DFT results

Compound	System	Method	Remark	Result
zinc-blende SiGe	O at an interstitial site paired with F at an interstitial site (O_i–F_i), an ordered alloy, charge +1, Cs symmetry, local vibrational mode: the 2nd highest of 5, mainly a stretch of Si-F	PBEsol at r2SCAN's lattice	-	harmonic mode frequency ω (64-site supercell, Brillouin zone sampled at one point) 649 cm⁻¹
ZB InP	P vacancy paired with In-site Be (V_P–Be_In), charge +2, C3v symmetry, local vibrational mode: the highest of 4 found about its light atoms, 2-fold degenerate	RPBE at r2SCAN's lattice	the defect has a further local mode, which wasn't calculated; further local modes may be missing	harmonic mode frequency ω (64-site supercell, Brillouin zone sampled at one point) 591 cm⁻¹
β-Si3N4(0001) surface terminated with 6.0 NH2 and 6.0 NH per nm²	band of the free N-H stretch of hydrogen-bonded NH2 bonded to Hf and Si (the lower in wavenumber of 2 such; one mode per cell) at the reacting site before the step N-H* + N-Hf(NH2)3* → (N)2Hf(NH2)2* + NH3 (earlier: HfCl4 binds at N-H and loses Cl as HCl, then NH3 replaces the grafted group's Cl with NH2, releasing HCl (three times)), cell covering 1.5 square nanometres	r2SCAN+rVV10	such values missed their lab check in r2SCAN+rVV10	wave number (harmonic) 3475 cm⁻¹; harmonic freq. (deuterated, H → D) 2543 cm⁻¹
H-terminated Si(110) (apart from the reaction site)	band of the Si-H stretch of SiH bonded to three Si (one mode per cell) at the reacting site after the step Si2H6(g) → SiH3* + SiH3* (at two bonded surface atoms (bare Si and bare Ge)), cell covering 1.3 square nanometres	r2SCAN+rVV10	the product may have lower forms	wave number (harmonic) 2170 cm⁻¹; Morse-corrected vibrational frequency 2091 cm⁻¹; harmonic freq. (deuterated, H → D) 1560 cm⁻¹